Calculated properties

[PBEsol] monoclinic (P21/c) Hf0.5Zr0.5O2 with Sr on 3.12% of the cation sites and compensating vacancies on 1.56% of the O sites, stress-free, one quasi-random Zr16Hf15SrO63 cell (remark: not checked against measurements): energy relative to the polar Pca21 phase = -42.2 meV per formula unit
[HSE06 on r²SCAN+rVV10 geometries] antiferroelectric orthorhombic (Pbca) ZrO2 doped with nitrogen at 6.25% of the anion sites and compensated by vacancies at 3.12% of the oxygen sites, Zr32O58N4 cell at its equilibrium lattice parameters (remark: not checked against measurements; the polar phase is strongly distorted; a more distorted form of the stress-free polar phase is lower): energy relative to the polar Pca21 phase = -17.8 meV per formula unit
[PBEsol] HfO2 in the orthorhombic Pbcn structure with 3.12% Mn on the cation sublattice and 1.56% charge-compensating vacancies on the O sublattice, relaxed lattice parameters and positions (zero stress), one Hf31MnO63 SQS, no configurational averaging (remark: not checked against measurements): energy relative to the polar Pca21 phase = 75.2 meV per formula unit
[LDA] P42/nmc-phase Hf0.5Zr0.5O2 whose cation sites are 6.25% V and whose anion sites are 3.12% N, relaxed lattice parameters and positions (zero stress), one Hf15Zr15V2O62N2 SQS, no configurational averaging (remark: the same calculation in r2SCAN+rVV10 missed its lab check): energy relative to the polar Pca21 phase = 16.3 meV per formula unit